Crystal; Case; Functional; Bond length d_Ge–F in the product for the bond formed in the reaction [Å]; Bond length d_Ge–H in the product for the bond formed in the reaction [Å]
H-terminated Ge(111) (one H per surface Ge atom); "etch step (*Ge)2GeF2 + HF(g) → (*Ge)GeF3 + *GeH (HF breaking the Ge-Ge back bond; once the site has reacted with 1 HF), cell area 1.25 nm²"; r2SCAN+rVV10; 1.74; 1.53